First-principles data

compound & symmetry & case & method & result & expt. \\
\hline
Ge₃SSeTe & Cm, No. 8 & Li_Ge defect (next to 3 Se and 3 Te), doped at 1 in 12, biaxially strained by -1.5% in the (11-20) plane & GGA-PBE & a-axis length 6.841 Å; b 3.966 Å; unit-cell parameter c 10.26 Å; mean distance between the dopant and its 6 nearest neighbours 2.872 Å; change in average atomic volume -1.631 % & - \\
ordered Sn₀.₄Si₀.₆ & C2/m, No. 12 & In_Sn defect (next to 3 Si and 1 Sn), In doping level: 25% & r²SCAN & a-axis length 21.57 Å; b 4.063 Å; unit-cell parameter c 6.009 Å; mean distance between the dopant and its 4 nearest neighbours 2.665 Å; change in average atomic volume -0.132 % & - \\
Au₂PbP₂ & Cmcm, No. 63 & S_P defect, 1 out of 12 & GGA-PBE & a-axis length 3.299 Å; b 11.56 Å; unit-cell parameter c 11.38 Å; mean distance between the dopant and its 4 nearest neighbours 2.368 Å; change in average atomic volume 0.194 % & - \\
PtSSe & P3m1, No. 156 & P_Se defect (site 3 of 4), 1 out of 12 & rev-vdW-DF2 & a-axis length 3.678 Å; unit-cell parameter c 19.53 Å; mean distance between the dopant and its 3 nearest neighbours 2.383 Å; change in average atomic volume -1.500 % & - \\
Li₂GaAlO₄ & C222₁, No. 20 & Cd_Li defect (site 1 of 2), 1 out of 8 & GGA-PBEsol & a-axis length 7.547 Å; b 7.469 Å; unit-cell parameter c 6.434 Å; mean distance between the dopant and its 4 nearest neighbours 2.246 Å; change in average atomic volume 4.704 % & - \\
ordered Hf₀.₇₅Zr₀.₂₅S₂ & P2/m, No. 10 & - & PBE+D3(BJ) & a-axis length 6.256 Å; b 3.613 Å; unit-cell parameter c 11.49 Å; ρ_calc 5.645 g/cm3; nearest-neighbor distance averaged over all atoms 2.542 Å; β angle of the conventional unit cell 90.01 degrees & - \\
TiSn₂Se₆ & P-3m1, No. 164 & Sb_Sn defect, 1 out of 8 & PBE+D3(BJ) & a-axis length 3.743 Å; unit-cell parameter c 17.89 Å; mean distance between the dopant and its 6 nearest neighbours 2.740 Å; change in average atomic volume 0.013 % & - \\
Mg₃Al₂O₆ & R3m, No. 160 & - & r²SCAN & a-axis length 3.134 Å; unit-cell parameter c 40.34 Å & - \\
ScGaAlN3 & Imm2 & - & GGA-PBE & a-axis length 3.027 Å; b 4.387 Å; unit-cell parameter c 9.039 Å; ρ_calc 5.082 g/cm3; nearest-neighbor distance averaged over all atoms 2.085 Å; minimum atomic pair distance r_min 2.048 Å & - \\
ordered Ga₀.₇₅Al₀.₂₅N & Pmc2₁, No. 26 & - & GGA-PBE & a-axis length 3.196 Å; b 11.07 Å; unit-cell parameter c 5.195 Å; ρ_calc 5.281 g/cm3; nearest-neighbor distance averaged over all atoms 1.935 Å; average bond length from Ga to its 4 closest atoms 1.969 Å & - \\
NiAuSn₆Bi₂ & C2, No. 5 & - & GGA-PBEsol & a-axis length 6.485 Å; b 11.75 Å; unit-cell parameter c 6.466 Å; β angle of the conventional unit cell 90.06 degrees & - \\
Cd5Se2Te3 & R3m & - & GGA-PBE & a-axis length 4.566 Å; unit-cell parameter c 55.84 Å & - \\
Mg₂CdZn₂O₅ & Cm, No. 8 & - & r²SCAN & a-axis length 5.677 Å; b 3.277 Å; unit-cell parameter c 13.73 Å & - \\
cubic GeTe & Fm-3m & - & GGA-PBE & a-axis length 6.007 Å; ρ_calc 6.136 g/cm3; nearest-neighbor distance averaged over all atoms 3.004 Å; average bond length from Te to its 6 closest atoms 3.004 Å & a = 5.996 Å (rock salt), density = 5.97 g/cm³ (NaCl type, solid at the melting point) \\
ScInAl₂S₆ & R3, No. 146 & Hg_Al defect (site 1 of 2), 1 out of 8 & r²SCAN & a-axis length 6.339 Å; unit-cell parameter c 17.08 Å; mean distance between the dopant and its 6 nearest neighbours 2.930 Å; change in average atomic volume 2.057 % & - \\
Ga₄SnSiO₁₀ & Amm2, No. 38 & N_O defect (site 2 of 6), N doping level: 3.33% & GGA-PBEsol & a-axis length 9.986 Å; b 3.591 Å; unit-cell parameter c 9.907 Å; mean distance between the dopant and its 3 nearest neighbours 1.926 Å; change in average atomic volume 1.008 % & - \\